Computed values

ordered SnS1.2Se0.8 [C2/m, no. 12], two-dimensional crystal, 1L
functional: DFT-LDA
electron affinity (EA): 5.45 eV

PdRb2H4 [I4/mmm, no. 139], (100) surface plane, 9.0 Å thick film
functional: AM05
electron affinity (EA): 1.55 eV

In2SrI4 [C2/m, no. 12], (110) surface plane, 13.3 Å thick film
functional: rev-vdW-DF2
electron affinity (EA): 2.94 eV

ordered Mg0.5Hg0.5Te [Pmn21, no. 31], (100) surface plane, 4.6 Å thick film
functional: HISS+SOC
electron affinity (EA): 3.22 eV

ZnPbSeTe [P3m1, no. 156], two-dimensional crystal, 1L
functional: r2SCAN+D3(BJ)
remark: doubtful
electron affinity (EA): 4.23 eV

Cs4IrO4 [C2/m], (010) surface, 6.7 Å film
functional: r2SCAN meta-GGA
electron affinity (EA): 0.45 eV

TlLiSe2 [I-42d, no. 122], (110) surface plane, 8.4 Å thick film
functional: r2SCAN meta-GGA
electron affinity (EA): 4.61 eV

BaPdO3 [P63mc], (10-10) surface, 19.6 Å film
functional: r2SCAN meta-GGA
electron affinity (EA): 2.24 eV

ordered Hf0.5Ti0.5Se2 [C2/m, no. 12], two-dimensional crystal, 1L
functional: HSE06+D3(BJ)
electron affinity (EA): 5.12 eV

K2CdGeO4 [I-4], (100) surface, 14.7 Å film
functional: vdW-DF2
electron affinity (EA): 4.05 eV

ZnBaO2 [Pna21, no. 33], (100) surface plane, 12.6 Å thick film
functional: DFT (PBEsol)
electron affinity (EA): 1.08 eV

ordered Mg0.2Hg0.8S0.2Te0.8 [I-4m2, no. 119], (100) surface plane, 9.1 Å thick film
functional: PBEsol+D3
electron affinity (EA): 4.33 eV